Simulation summary

ordered W0.4Mo0.6S1.8Se0.2, neutral V_S (site 6 of 9) in a sheet, supercell size: 30 atoms; DFT-r2SCAN; computed max. energy gap near EF: 1.053 eV; computed gap between the highest occupied and lowest unoccupied levels: 1.053 eV
HgGaSbTe (R3m), (11-20)-oriented surface, 4.4-Å-thick slab; DFT-r2SCAN; computed minimum vertical band gap: 1.740 eV
InGa3Al3N7 (R3m); DFT-HSE06; computed max. energy gap near EF: 2.268 eV; computed gap between the highest occupied and lowest unoccupied levels: 2.268 eV
CsHg2InSe4 (I222), S_Se, substituted fraction x = 1/16; vdW-DF3-opt2 (remark: doubtful: it includes the strain energy of another functional's geometry); energy of substitution: -0.20 eV
Zr3Ge2 (P4/mbm), neutral V_Zr (6-fold site), supercell size: 30 atoms; DFT-PBEsol; DOS within ~0.4 eV of EF: 0.712 states/eV per atom
Fr3K2AgSb2 (R-3m); DFT-r2SCAN; c33: 36.93 GPa; c44: 6.05 GPa; Poisson's ratio (Voigt–Reuss–Hill average): 0.271; speed of sound (longitudinal, polycrystalline): 2.247 km/s; aggregate shear-wave velocity VS: 1.259 km/s; θD from the mean sound velocity: 118.8 K
Sc4RhPd2Ga (R-3m), (10-10)-oriented surface, 6.7-Å-thick slab; HISS (remark: doubtful: it includes the strain energy of another functional's geometry); surface energy: 1.58 J/m2
Mg2Zn5O7 (C2/m), Ga_Zn (site 1 of 3), substituted fraction x = 1/15; PET-OMat-S+D3(BJ) (machine-learned potential); energy of substitution: 0.20 eV
Hf3S5Te (R3); HSE06+D3; cell volume per atom: 24.6 Å³/atom
MoNi2Si3 (R3m); DFT-PBEsol; DOS within ~0.4 eV of EF: 0.473 states/eV per atom
V6MoFe (P4/mmm), neutral Fe_V (site 2 of 3), supercell size: 32 atoms; DFT-r2SCAN; average nearest-neighbor outward relaxation at the defect site: -0.029 angstrom; displacement d_max of the most displaced host atom: 0.029 angstrom
TiRe3Pd10Cu2 (Pmmm); DFT-PBEsol; magnetic moment: 0.32 μ_B/atom
MoRuAl (I4mm), (110) surface, 6.2 Å film; BEEF-vdW; DOS within ~0.2 eV of EF: 0.671 states/eV per atom
BaPdAg2 (R-3m), (11-20)-oriented surface, 6.9-Å-thick slab; DFT-PBEsol; surface energy: 0.87 J/m2
Ta5NbW6 (Immm), neutral V_W (next to 1 Nb and 7 Ta), 24 atoms per supercell, pure elements as reference; PET-MAD-S 1.6 (machine-learned potential); ΔEf: 2.49 eV
ScNi2P2 (I4/mmm), neutral Ni_Sc, 25 atoms per supercell, pure elements as reference; DFT-PBEsol; ΔEf: 3.55 eV